{"compound": "copper germanide", "space_group": "#221", "method": "DFT (r2SCAN)", "stiffness matrix element C11 [GPa]": 195, "stiffness matrix element C12 [GPa]": 118, "stiffness matrix element C44 [GPa]": 61.2}
{"compound": "La2CoCu", "space_group": "P21/m", "method": "DFT (r2SCAN)", "stiffness matrix element C11 [GPa]": 47.5, "stiffness matrix element C12 [GPa]": 39.4, "stiffness matrix element C13 [GPa]": 36.5, "stiffness matrix element C22 [GPa]": 69.8, "stiffness matrix element C23 [GPa]": 31.1, "stiffness matrix element C33 [GPa]": 59.5}
{"compound": "Sc2MgSn3", "space_group": "C2/c", "method": "DFT (r2SCAN)", "stiffness matrix element C44 [GPa]": 18.1, "stiffness matrix element C55 [GPa]": 49.3, "stiffness matrix element C66 [GPa]": 25.6, "stiffness matrix element C15 [GPa]": 9.5, "stiffness matrix element C25 [GPa]": 0.8, "stiffness matrix element C35 [GPa]": 7.2}
{"compound": "Nb3V(PO4)6", "space_group": "#1", "method": "r2SCAN+U", "stiffness matrix element C11 [GPa]": 161, "stiffness matrix element C12 [GPa]": 46.0, "stiffness matrix element C13 [GPa]": 56.6, "stiffness matrix element C22 [GPa]": 156, "stiffness matrix element C23 [GPa]": 55.7, "stiffness matrix element C33 [GPa]": 69.7}
{"compound": "Ba2MgAgZn2", "space_group": "Ibam", "method": "DFT (r2SCAN)", "stiffness matrix element C44 [GPa]": 7.5, "stiffness matrix element C55 [GPa]": 20.4, "stiffness matrix element C66 [GPa]": 15.3}
{"compound": "Sr2YScSe4", "space_group": "#10", "method": "r2SCAN+rVV10", "stiffness matrix element C46 [GPa]": 21.2}
{"compound": "Ba2RhCu", "space_group": "P63/mmc", "method": "r2SCAN+rVV10", "stiffness matrix element C11 [GPa]": 59.1, "stiffness matrix element C12 [GPa]": 30.9, "stiffness matrix element C13 [GPa]": 5.5, "stiffness matrix element C33 [GPa]": 28.9, "stiffness matrix element C44 [GPa]": 0.9}
{"compound": "ordered W0.5Mo0.5Te2", "space_group": "#8", "method": "r2SCAN+rVV10", "stiffness matrix element C44 [GPa]": 48.8, "stiffness matrix element C55 [GPa]": 11.8, "stiffness matrix element C66 [GPa]": 19.4, "stiffness matrix element C15 [GPa]": 0.6, "stiffness matrix element C25 [GPa]": -1.9, "stiffness matrix element C35 [GPa]": -29.6}